Calculations on ZnBaSi (No. 194) with PBE yield a D_calc of 4.71 g/cc, a decomposition energy (negative if stable) of -41 meV atom⁻¹, an atomisation energy per atom of 2.91 eV/atom and an electronic DOS g(EF) of 0.28 per eV per atom.
With r2SCAN+rVV10, we obtain for CaPb(BO3)2 (R-3) a D_calc of 5.26 g/cc, a decomposition energy (negative if stable) of -8 meV atom⁻¹ and an atomisation energy per atom of 5.90 eV/atom.
In the lab, Ba(OH)2 (rhombic) shows a density of 4.5 g/cm³ (293 K). With r2SCAN+rVV10, we obtain for barium hydroxide (No. 62) a D_calc of 4.18 g/cc, a decomposition energy (negative if stable) of 26 meV atom⁻¹ and an atomisation energy per atom of 4.48 eV/atom.
With r²SCAN, we obtain for NaCuO2 (Cmcm) a D_calc of 4.30 g/cc, a decomposition energy (negative if stable) of 18 meV atom⁻¹ and an atomisation energy per atom of 3.80 eV/atom.
Calculations on Cu₄KAsS₄ (No. 4) with r²SCAN yield a D_calc of 4.26 g/cc, a decomposition energy (negative if stable) of 21 meV atom⁻¹ and an atomisation energy per atom of 3.58 eV/atom.
With PBEsol, we obtain for Al₁₁AcGeO₁₇N₂ (No. 36) a D_calc of 4.93 g/cc.
Calculations on Sm2NiBi4 (P-4m2) with r²SCAN yield a D_calc of 10.16 g/cc, a decomposition energy (negative if stable) of 22 meV atom⁻¹ and an electronic DOS g(EF) of 0.47 per eV per atom.
With r2SCAN+rVV10, we obtain for Ga₂Zr₂SiTe (No. 63) a D_calc of 6.78 g/cc, a decomposition energy (negative if stable) of 89 meV atom⁻¹, an atomisation energy per atom of 4.93 eV/atom and an electronic DOS g(EF) of 0.49 per eV per atom.